Computed values

We ran PBE+D3(BJ) on ordered GaSe0.5S0.5 (P-6m2) (3 GPa) and found that its a is 3.620 Å, its c-axis lattice parameter is 15.06 Å, its crystal density is 4.868 g/cc, its mean nearest-neighbour distance is 2.379 Å, its shortest Se–neighbor distance in the first coordination shell is 2.425 Å and its longest Se bond length in the first coordination shell is 2.425 Å.

We ran GGA-PBEsol on YHfFe4 (F-43m) (no spin) and found that its a is 6.897 Å, its crystal density is 9.935 g/cc and its mean nearest-neighbour distance is 2.567 Å.